Simulation summary

DFT (r2SCAN) predicts that a Ga atom (neighbours O at 1.84, 1.86, 1.96 and 1.99 Å; nearest metal Zn at 2.58 Å; 1.98 Å from the defect) at an O vacancy (charge +1; the missing O was bonded to 1 Ga and 2 Zn; nearest metals Zn at 1.5 Å, Ga at 2.0 Å, Zn at 2.8 Å, Ga at 3.0 Å and Zn at 3.1 Å) in gallium zinc oxide (amorphous, 2 Ga per 1 Zn) (remark: not checked against measurements; a learned potential made the glass; this method's Ga and In couplings were 30 to 70% too small in two measured radicals; the isotropic part lacks core polarization; this form is never the stable one in HSE06) has an isotropic ⁶⁹Ga hyperfine coupling of 645 MHz, a principal ⁶⁹Ga hyperfine value (smallest in size) of 597 MHz, a principal ⁶⁹Ga hyperfine value (middle in size) of 598 MHz and a principal ⁶⁹Ga hyperfine value (largest in size) of 741 MHz. HSE06 on r2SCAN geometries predicts that a Ga atom (neighbours O at 1.80, 1.83, 1.88 and 1.90 Å; nearest metal Ga at 3.06 Å; 4.47 Å from the defect) at an O vacancy (charge +1; the missing O was bonded to 3 Ga; nearest metals Ga at 1.7 Å, Ga at 1.7 Å, Ga at 1.9 Å, Ga at 3.2 Å and Zn at 3.3 Å) in gallium zinc oxide (amorphous, 5 Ga per 1 Zn) (remark: not checked against measurements; a learned potential made the glass; this method's Ga and In couplings were 30 to 70% too small in two measured radicals; the isotropic part lacks core polarization; this form is never the stable one in HSE06) has an isotropic ⁶⁹Ga hyperfine coupling of 168 MHz, a principal ⁶⁹Ga hyperfine value (smallest in size) of 160 MHz, a principal ⁶⁹Ga hyperfine value (middle in size) of 160 MHz and a principal ⁶⁹Ga hyperfine value (largest in size) of 183 MHz. LAK on r2SCAN geometries predicts that a Ga atom (neighbours O at 1.89, 1.94, 1.99 and 2.04 Å; nearest metal Ga at 2.94 Å; 2.64 Å from the defect) with the most spin in its sphere at an O vacancy holding one H (charge 0; as H on metal; the missing O was bonded to 3 Ga; nearest metals Ga at 1.8 Å, Ga at 2.0 Å, Ga at 2.6 Å, Ga at 2.7 Å and Ga at 3.0 Å) in non-crystalline Ga2O3 (remark: not checked against measurements; a learned potential made the glass; it may ionize in a larger cell; the isotropic part lacks core polarization; this form is never the stable one in HSE06) has an isotropic ⁶⁹Ga hyperfine coupling of 2844 MHz, a principal ⁶⁹Ga hyperfine value (smallest in size) of 2792 MHz, a principal ⁶⁹Ga hyperfine value (middle in size) of 2796 MHz and a principal ⁶⁹Ga hyperfine value (largest in size) of 2943 MHz. HSE06 on r2SCAN geometries gives a Ga atom (neighbours O at 1.80, 1.81 and 1.83 Å; nearest metal In at 2.79 Å; 1.89 Å from the defect) with the most spin in its sphere at an O vacancy (charge +1; the missing O was bonded to 1 In, 1 Ga and 1 Zn; nearest metals Ga at 1.9 Å, In at 2.1 Å, Zn at 2.1 Å, Zn at 3.4 Å and Ga at 3.5 Å) in non-crystalline In–Ga–Zn oxide with [In]:[Ga]:[Zn] = 1:2:1 (remark: not checked against measurements; a learned potential made the glass; this method's Ga and In couplings were 30 to 70% too small in two measured radicals; the isotropic part lacks core polarization; this form is never the stable one in HSE06) an isotropic ⁶⁹Ga hyperfine coupling of 844 MHz, a principal ⁶⁹Ga hyperfine value (smallest in size) of 794 MHz, a principal ⁶⁹Ga hyperfine value (middle in size) of 796 MHz and a principal ⁶⁹Ga hyperfine value (largest in size) of 941 MHz.